Relaxed structures from a DFT study of the etch step (*O)2Si(OH)2 + HF(g) + HF(g) → (*O)2SiF(OH) + HF(g) + H2O(g) (HF replacing OH, with a second HF as the proton's relay) on α-quartz SiO2(0001) with 9.7 geminal silanols per nm²

They can include metastable forms and reference structures, such as a clean host or a free molecule. Learned potentials proposed many of the starting structures, and made any amorphous part.

A slab (F2H30O84Si35), relaxed in r2SCAN+rVV10 with the first 56 atoms held:
151
Lattice="12.8783 0 0 -6.4392 11.153 0 0 0 25" pbc="T T F"
O 4.898 0.035 6
H 0.004 0.703 6.009
O 0.299 1.628 6
H 8.283 2.296 6.009
O 8.578 3.221 6
H 3.683 3.89 6.009
O 3.978 4.815 6
H -0.916 5.483 6.009
O -0.621 6.408 6
H 7.363 7.076 6.009
O 7.658 8.001 6
H 2.764 8.669 6.009
O 3.058 9.595 6
H -1.836 10.263 6.009
H 6.634 0.006 6.192
H 2.035 1.599 6.192
H 10.314 3.192 6.192
H 5.714 4.786 6.192
H 1.115 6.379 6.192
H -3.484 7.972 6.192
H 4.794 9.565 6.192
O 7.541 0.274 6.441
O 2.942 1.867 6.441
O -1.658 3.46 6.441
O 6.621 5.053 6.441
O 2.022 6.647 6.441
O -2.578 8.24 6.441
O 5.701 9.833 6.441
Si 4.106 0.968 7.098
Si -0.493 2.562 7.098
Si 7.786 4.155 7.098
Si 3.187 5.748 7.098
Si -1.413 7.341 7.098
Si 6.866 8.935 7.098
Si 2.267 10.528 7.098
O 9.677 0.513 7.697
O 5.077 2.107 7.697
O 0.478 3.7 7.697
O 8.757 5.293 7.697
O 4.157 6.887 7.697
O -0.442 8.48 7.697
O -5.042 10.073 7.697
O -0.869 1.538 8.291
O 7.41 3.131 8.291
O 2.81 4.724 8.291
O -1.789 6.317 8.291
O 6.49 7.911 8.291
O 1.891 9.504 8.291
O -2.709 11.097 8.291
Si 10.744 0.739 8.89
Si 6.144 2.333 8.89
Si 1.545 3.926 8.89
Si -3.054 5.519 8.89
Si 5.225 7.113 8.89
Si 0.625 8.706 8.89
Si -3.974 10.299 8.89
O 6.63 0.907 9.465
O 2.013 2.517 9.522
O 10.298 4.109 9.511
O 5.687 5.686 9.473
O 1.088 7.282 9.474
O -3.497 8.885 9.49
O 4.81 10.473 9.463
O 10.066 1.57 10.093
O 5.466 3.156 10.099
O 0.853 4.77 10.09
O 9.146 6.373 10.093
O 4.547 7.946 10.092
O -0.064 9.531 10.092
O -4.656 11.135 10.094
Si 1.734 1.467 10.722
Si 10.022 3.059 10.711
Si 5.417 4.656 10.687
Si 0.822 6.263 10.698
Si -3.763 7.864 10.714
Si 4.5 9.448 10.669
Si -0.121 11.032 10.671
O 4.851 0.102 11.293
O 3.022 9.691 11.267
O 0.273 1.656 11.387
O 8.553 3.25 11.357
O 3.959 4.844 11.355
O -0.603 6.499 11.422
O 7.676 8.112 11.412
O 7.422 0.098 11.83
O 6.564 4.906 11.795
O 1.986 6.511 11.789
O -2.616 8.109 11.83
O 5.6 9.673 11.833
O 2.855 1.67 11.875
O -1.727 3.267 11.854
Si 2.319 10.579 12.416
Si 4.171 0.96 12.481
Si -0.438 2.561 12.524
Si 7.851 4.203 12.46
Si 3.264 5.802 12.458
Si -1.329 7.433 12.53
Si 6.91 9.024 12.51
O 9.79 0.557 12.92
O 8.947 5.279 12.947
O 4.359 6.875 12.948
O 5.235 2.038 13.028
O 0.636 3.636 13.058
O -0.294 8.529 13.1
O -4.984 10.17 13.072
O 3.775 0.008 13.727
O 1.979 9.679 13.706
O -0.913 1.693 13.81
O 7.375 3.395 13.771
O 2.789 4.995 13.768
O -1.826 6.591 13.816
O 6.465 8.168 13.808
Si 10.628 0.903 14.255
Si 6.153 2.47 14.293
Si 1.578 4.067 14.306
Si -3.064 5.656 14.265
Si 5.226 7.238 14.268
Si 0.734 8.848 14.319
Si -3.992 10.46 14.319
O 6.947 1.275 15.035
O 2.383 2.883 15.045
O -2.328 4.43 15.009
O 5.966 5.995 14.991
O 1.437 7.554 14.987
H -3.915 8.192 15.042
H 4.332 9.818 15.03
O -3.551 9.11 15.111
O 4.689 10.738 15.072
H 6.622 0.366 15.23
O 9.742 1.878 15.211
H 2.043 1.976 15.237
H 10.138 3.555 15.173
H 5.566 5.119 15.171
H 7.878 6.292 15.233
O 8.821 6.545 15.22
H 1.014 6.688 15.17
O 4.251 8.118 15.244
H 8.786 1.671 15.267
H 4.263 3.195 15.276
O 5.222 3.385 15.276
H -0.303 4.789 15.306
O 0.65 4.981 15.299
H 3.31 7.853 15.265
O 1.811 0.363 15.369
O 0.044 9.842 15.399
H 1.135 0.061 16.02
H -0.623 9.502 16.037
H 5.63 10.749 16.243
H -2.581 9.041 16.256
F -1.866 8.981 16.916
F 6.332 10.756 16.918
